First-principles data

Li7Cu(SO4)4·4H2O (space group P1) | DFT-r2SCAN | shear modulus of elasticity 18 GPa | E-modulus 45 GPa
LiNdTi₂O₆ (space group Pmc2₁) | DFT-HSE06 (remark: 4f levels left out) | theoretical band gap 4.7 eV
GeF₂ (germanium difluoride) (space group P2₁2₁2₁), (110) surface | r²SCAN+rVV10 | surface energy 0.3 J m⁻²
NbPt (space group Pmmm), (111) surface | DFT-r2SCAN | surface energy 2.2 J m⁻²
CmZn15GaGe15As24P8 (space group P1) | DFT-r2SCAN (remark: the magnetic order is undecided) | maximum on-site magnetic moment 6.62 μB | spontaneous magnetization 0.06 T | E(lowest non-FM order) − E(FM) -0.1 meV per magnetic atom
Y₂Ni₂O₇(110) slab (space group Fd3̄m), spin-paired calculation | r²SCAN+U | surface energy 2.0 J m⁻²
AlGeTe (space group P3̄m1) | DFT-HSE06 | theoretical band gap 1.2 eV
ZrSnO4 (space group P2/c) | DFT-r2SCAN | mass density 6.21 g/cm3 | formation energy ΔE_cp relative to the most competing phases 40 meV atom⁻¹ | cohesive energy per atom 6.15 eV per atom
Mg₃ZnIn₈S₁₆ (space group Pm) | DFT-HSE06 | theoretical band gap 2.0 eV
LaCo₃Ga₄ (space group P4/mmm) | DFT-r2SCAN | maximum on-site magnetic moment 1.47 μB | spontaneous magnetization 0.00 T | absolute spin polarisation at the Fermi level 0.00 %
Co₃SbTe₃Se₂ (space group P2₁) | DFT-r2SCAN | magnetization M 0.2 μB/atom
Bi2MgTiO6 (space group R3), (02-21) surface | DFT-r2SCAN (remark: perhaps lowered by a distortion) | surface energy 0.9 J m⁻²
SeO₂ (selenium dioxide) (space group Ama2) | DFT-r2SCAN | B_0 24 GPa
ZnAlReO₃N (space group P4̄m2) | DFT-r2SCAN | B_0 228 GPa
Mn7C3 (space group Pnma), (101) surface | DFT-r2SCAN | r2SCAN E_ads(NH₃, molecular) -1.10 eV
CaHf₂ZrN₄ (space group P6₃/mmc) | DFT-r2SCAN | B_0 220 GPa